Computed values

## Cd3STe2 [P3m1], (11-20) surface, 11.1 Å film
HSE06 results
theoretical direct gap E_g,dir: 2.009 eV

## CdZn₂Se₃(010) slab [No. 9], 6.1 Å film
r²SCAN results
EA: 3.66 eV